DFT results

3C-SiC (F-43m), Mg on Si's site, net spin 3 μB at charge +1 and 2 μB at charge 0
functional: DD-r2SCAN + one-dimensional multiphonon theory with HSE06 coupling
remark: from an extrapolated curve; such values missed their lab check badly, and real capture can be far faster
direct multiphonon capture cross-section at 300 K (hole capture at charge 0): 2.8e-15 cm²

wurtzite GaN (P63mc), Fe on Ga's site next to Sn on Ga's site, net spin 5 μB at charge +1 and 4 μB at charge 0, in a metastable form at charge 0
functional: DD-r2SCAN + one-dimensional multiphonon theory with HSE06 coupling
remark: other routes probably dominate; such values missed their lab check badly, and real capture can be far faster
direct multiphonon capture cross-section at 300 K (electron capture at charge +1): 2e-16 cm²

alpha-Al2O3, Co substituting for Al, total magnetic moment 1 μB for q = +1 and 0 μB for q = 0
functional: HSE06 + one-dimensional multiphonon theory
remark: such values missed their lab check badly, and real capture can be far faster
direct multiphonon capture cross-section at 300 K (hole capture at charge 0): 1.3e-15 cm²
direct multiphonon capture cross-section at 150 K (hole capture at charge 0): 1.8e-15 cm²
direct multiphonon capture cross-section at 450 K (hole capture at charge 0): 1e-15 cm²
direct multiphonon capture coefficient at 300 K (hole capture at charge 0): 1e-08 cm³/s
activation energy of the capture cross-section near 300 K (hole capture at charge 0): -0.01 eV

MgO (Fm-3m), Pd substituting for Mg, total magnetic moment 0 μB for q = +2 and 1 μB for q = +1
functional: HSE06 + one-dimensional multiphonon theory
remark: the carrier changes its orbital on the way; other routes probably dominate; such values missed their lab check badly, and real capture can be far faster
direct multiphonon capture cross-section at 300 K (hole capture at charge +1): 7.5e-23 cm²
direct multiphonon capture cross-section at 150 K (hole capture at charge +1): 1e-23 cm²
direct multiphonon capture cross-section at 450 K (hole capture at charge +1): 1.9e-22 cm²
direct multiphonon capture coefficient at 300 K (hole capture at charge +1): 5.8e-16 cm³/s
activation energy of the capture cross-section near 300 K (hole capture at charge +1): 0.06 eV

ZrHfO4 (Pc), Sc–vacancy complex (Sc_Hf–V_O), O site, 2 Hf + 1 Zr neighbours at a mean 2.11 Å, net moment 1 μB at charge -2 and 0 μB at charge -3, metastable form at charge -2
functional: HISS + one-dimensional multiphonon theory with HSE06 coupling
remark: the pair isn't bound at some charges; depends on where the coupling is taken; such values missed their lab check badly, and real capture can be far faster
direct multiphonon capture cross-section at 300 K (electron capture at charge -2): 2.2e-17 cm²

ZrSiO4 (I41/amd), vacancy of Si, net spin 1 μB at charge -1 and 0 μB at charge -2, in a metastable form at charge -2
functional: r2SCAN + one-dimensional multiphonon theory with HSE06 coupling
remark: one charge is never the lowest (negative U); one vibration describes it poorly; the repulsion is overstated; depends on where the coupling is taken; such values missed their lab check badly, and real capture can be far faster
direct multiphonon capture cross-section at 300 K (electron capture at charge -1): 1.7e-19 cm²

tetragonal TiSrO3 (I4/mcm), Tc substituting for Ti, total magnetic moment 1 μB for q = +2 and 2 μB for q = +1
functional: HSE06 + one-dimensional multiphonon theory
remark: the carrier changes its orbital on the way; depends on the cell's size; may include a distortion of the host itself; from an extrapolated curve; depends on where the coupling is taken; such values missed their lab check badly, and real capture can be far faster
direct multiphonon capture cross-section at 300 K (hole capture at charge +1): 1.3e-17 cm²
direct multiphonon capture cross-section at 150 K (hole capture at charge +1): 9.8e-18 cm²
direct multiphonon capture cross-section at 450 K (hole capture at charge +1): 1.8e-17 cm²
direct multiphonon capture coefficient at 300 K (hole capture at charge +1): 8.6e-11 cm³/s
activation energy of the capture cross-section near 300 K (hole capture at charge +1): 0.02 eV

diamond-cubic Ge, In–In complex (In_Ge–In_Ge), total magnetic moment 1 μB for q = -1 and 0 μB for q = -2
functional: HSE06 + one-dimensional multiphonon theory
remark: the pair isn't bound at some charges; from an extrapolated curve; other routes probably dominate; such values missed their lab check badly, and real capture can be far faster
direct multiphonon capture cross-section at 300 K (hole capture at charge -2): 4.4e-19 cm²
direct multiphonon capture cross-section at 150 K (hole capture at charge -2): 1.9e-21 cm²
direct multiphonon capture cross-section at 450 K (hole capture at charge -2): 9.7e-18 cm²
direct multiphonon capture coefficient at 300 K (hole capture at charge -2): 8.3e-12 cm³/s
activation energy of the capture cross-section near 300 K (hole capture at charge -2): 0.21 eV

2H-AlN, Na substituting for Al, total magnetic moment 3 μB for q = +1 and 2 μB for q = 0
functional: DD-r2SCAN + one-dimensional multiphonon theory with HSE06 coupling
remark: the spin is unsure; the carrier changes its orbital on the way; from an extrapolated curve; depends on where the coupling is taken; such values missed their lab check badly, and real capture can be far faster
direct multiphonon capture cross-section at 300 K (hole capture at charge 0): 6.6e-17 cm²

ferroelectric orthorhombic HfO2, Al substituting for Hf, total magnetic moment 2 μB for q = +1 and 1 μB for q = 0
functional: DD-r2SCAN + one-dimensional multiphonon theory with HSE06 coupling
remark: the same atoms are lower as another defect; from an extrapolated curve; near or past the s-wave limit, so it only shows fast capture; such values missed their lab check badly, and real capture can be far faster
direct multiphonon capture cross-section at 300 K (hole capture at charge 0): 2e-14 cm²

InGaZnO4 (P2/m), vacancy of In next to interstitial H, with its cations ordered, on the In site with 6 O neighbours at a mean 2.19 Å, net spin 2 μB at charge +2 and 1 μB at charge +1
functional: DD-r2SCAN + one-dimensional multiphonon theory with HSE06 coupling
remark: the same atoms are lower as another defect; one vibration describes it poorly; from an extrapolated curve; other routes probably dominate; such values missed their lab check badly, and real capture can be far faster
direct multiphonon capture cross-section at 300 K (hole capture at charge +1): 3.5e-21 cm²

zincblende GaAs, Ga–vacancy complex (Ga_As–V_As), spin state with total moment 0 μB for defect charge +1 and 1 μB for defect charge 0, metastable form of the defect at charge 0
functional: DD-r2SCAN + one-dimensional multiphonon theory with HSE06 coupling
remark: from an extrapolated curve; other routes probably dominate; such values missed their lab check badly, and real capture can be far faster
direct multiphonon capture cross-section at 300 K (electron capture at charge +1): 5e-15 cm²

bixbyite In2O3, N–vacancy complex (N_O–V_O), spin state with total moment 1 μB for defect charge +2 and 0 μB for defect charge +1, metastable form of the defect at charge +1
functional: r2SCAN + one-dimensional multiphonon theory with HSE06 coupling
remark: one charge is never the lowest (negative U); the host also self-traps holes; the repulsion is overstated; depends on where the coupling is taken; such values missed their lab check badly, and real capture can be far faster
direct multiphonon capture cross-section at 300 K (hole capture at charge +1): 3.7e-20 cm²

monoclinic Ga2O3, Zr–vacancy complex (Zr_Ga–V_Ga), Ga sites: CN = 4 to O, d_avg = 1.84 Å, and CN = 4 to O, d_avg = 1.84 Å, M = 1 μB (q = -1), 0 μB (q = -2), metastable at q = -1
functional: HISS + one-dimensional multiphonon theory with HSE06 coupling
remark: it has rearranged away from the named sites; one charge is never the lowest (negative U); such values missed their lab check badly, and real capture can be far faster
direct multiphonon capture cross-section at 300 K (electron capture at charge -1): 1.8e-22 cm²

rutile (TiO2), Cu substituting for Ti, spin state with total moment 5 μB for defect charge +2 and 4 μB for defect charge +1, metastable form of the defect at charge +1
functional: HSE06 + one-dimensional multiphonon theory
remark: the same atoms are lower as another defect; depends on the cell's size; the host also self-traps holes; from an extrapolated curve; such values missed their lab check badly, and real capture can be far faster
direct multiphonon capture cross-section at 300 K (hole capture at charge +1): 3.8e-16 cm²
direct multiphonon capture cross-section at 150 K (hole capture at charge +1): 4.7e-17 cm²
direct multiphonon capture cross-section at 450 K (hole capture at charge +1): 9.8e-16 cm²
direct multiphonon capture coefficient at 300 K (hole capture at charge +1): 2.7e-09 cm³/s
activation energy of the capture cross-section near 300 K (hole capture at charge +1): 0.07 eV

Si-I, Au–Se complex (Au_Si–Se_Si), total magnetic moment 2 μB for q = +1 and 1 μB for q = 0
functional: HISS + one-dimensional multiphonon theory with HSE06 coupling
remark: the spin is unsure; from an extrapolated curve; other routes probably dominate; such values missed their lab check badly, and real capture can be far faster
direct multiphonon capture cross-section at 300 K (electron capture at charge +1): 5.9e-23 cm²

wurtzite ZnO, P substituting for O, total magnetic moment 1 μB for q = +4 and 0 μB for q = +3
functional: HSE06 + one-dimensional multiphonon theory
remark: it has rearranged away from the named sites; one charge is never the lowest (negative U); the same atoms are lower as another defect; an unsure charge correction; one vibration describes it poorly; from an extrapolated curve; depends on where the coupling is taken; such values missed their lab check badly, and real capture can be far faster
direct multiphonon capture cross-section at 300 K (electron capture at charge +4): 5.2e-14 cm²
direct multiphonon capture cross-section at 150 K (electron capture at charge +4): 5e-14 cm²
direct multiphonon capture coefficient at 300 K (electron capture at charge +4): 1.2e-06 cm³/s
activation energy of the capture cross-section near 300 K (electron capture at charge +4): 0.01 eV

C (Fd-3m), Si–H complex (Si_C–H_i), spin state with total moment 1 μB for defect charge 0 and 0 μB for defect charge -1, metastable form of the defect at charge -1
functional: DD-r2SCAN + one-dimensional multiphonon theory with HSE06 coupling
remark: the pair isn't bound at some charges; other routes probably dominate; such values missed their lab check badly, and real capture can be far faster
direct multiphonon capture cross-section at 300 K (electron capture at charge 0): 1.1e-23 cm²

2H-MoS2 (P63/mmc), interstitial H, net spin 0 μB at charge +1 and 1 μB at charge 0
functional: r2SCAN + one-dimensional multiphonon theory with HSE06 coupling
remark: one vibration describes it poorly; from an extrapolated curve; other routes probably dominate; near or past the s-wave limit, so it only shows fast capture; such values missed their lab check badly, and real capture can be far faster
direct multiphonon capture cross-section at 300 K (electron capture at charge +1): 3.4e-13 cm²

C-type Y2O3, Zn substituting for Y, Y site in a shell of 6 O, mean radius 2.28 Å, charge states 0 and -1 with net moments of 1 μB and 0 μB respectively
functional: HSE06 + one-dimensional multiphonon theory
remark: the same atoms are lower as another defect; the carrier changes its orbital on the way; the host also self-traps holes; from an extrapolated curve; near or past the s-wave limit, so it only shows fast capture; such values missed their lab check badly, and real capture can be far faster
direct multiphonon capture cross-section at 300 K (hole capture at charge -1): 3.4e-14 cm²
direct multiphonon capture cross-section at 150 K (hole capture at charge -1): 7.6e-14 cm²
direct multiphonon capture cross-section at 450 K (hole capture at charge -1): 2e-14 cm²
direct multiphonon capture coefficient at 300 K (hole capture at charge -1): 2.3e-07 cm³/s
activation energy of the capture cross-section near 300 K (hole capture at charge -1): -0.03 eV

Si2N2O (Cmc21), O antisite on the N site, spin state with total moment 0 μB for defect charge -1 and 1 μB for defect charge -2, metastable form of the defect at charge -2
functional: DD-r2SCAN + one-dimensional multiphonon theory with HSE06 coupling
remark: one charge is never the lowest (negative U); the carrier changes its orbital on the way; other routes probably dominate; such values missed their lab check badly, and real capture can be far faster
direct multiphonon capture cross-section at 300 K (electron capture at charge -1): 3.5e-23 cm²

zinc-blende GaP (F-43m), interstitial Ga, net spin 0 μB at charge +1 and 1 μB at charge 0
functional: r2SCAN + one-dimensional multiphonon theory with HSE06 coupling
remark: one charge is never the lowest (negative U); one vibration describes it poorly; from an extrapolated curve; other routes probably dominate; such values missed their lab check badly, and real capture can be far faster
direct multiphonon capture cross-section at 300 K (electron capture at charge +1): 1.7e-17 cm²

cubic InP (F-43m), W substituting for In, total magnetic moment 2 μB for q = +1 and 1 μB for q = 0
functional: HSE06 + one-dimensional multiphonon theory
remark: other routes probably dominate; such values missed their lab check badly, and real capture can be far faster
direct multiphonon capture cross-section at 300 K (electron capture at charge +1): 3.8e-20 cm²
direct multiphonon capture cross-section at 150 K (electron capture at charge +1): 6.4e-20 cm²
direct multiphonon capture cross-section at 450 K (electron capture at charge +1): 2.6e-20 cm²
direct multiphonon capture coefficient at 300 K (electron capture at charge +1): 1.5e-12 cm³/s
activation energy of the capture cross-section near 300 K (electron capture at charge +1): -0.02 eV

2H-WSe2 (P63/mmc), Re substituting for W, total magnetic moment 0 μB for q = +1 and 1 μB for q = 0
functional: HISS + one-dimensional multiphonon theory with HSE06 coupling
remark: the carrier changes its orbital on the way; other routes probably dominate; such values missed their lab check badly, and real capture can be far faster
direct multiphonon capture cross-section at 300 K (hole capture at charge 0): 9.9e-21 cm²